Simulation summary

The (100) face of Ir$_{2}$S$_{3}$ (iridium(III) sulfide) (No. 60) (terminated by S over Ir) was studied in DFT-r2SCAN, where its empty surface states below conduction bottom equals 0.25 eV and its tensile surface stress averaged over directions equals 0.1 N/m. Within r2SCAN+U, the (105) surface of ZnNi4O5 (Immm) (ending in ZnNi4O5 over ZnNi4O5) is found to have an empty surface states below conduction bottom of 0.33 eV and a tensile surface stress averaged over directions of 3.7 N/m. Within DFT-r2SCAN, the (10$\bar{1}$) face of Sr$_{2}$ZnAsN (No. 11) (terminated by As over Sr) is found to have an empty surface states below conduction bottom of 0.48 eV and a tensile surface stress averaged over directions of -0.7 N/m. The (110) face of CrNbF$_{6}$ (No. 139) (terminated by a half layer of F over CrNbF$_{4}$) was studied in r2SCAN+U, where its empty surface states below conduction bottom equals 0.33 eV and its tensile surface stress averaged over directions equals 2.7 N/m.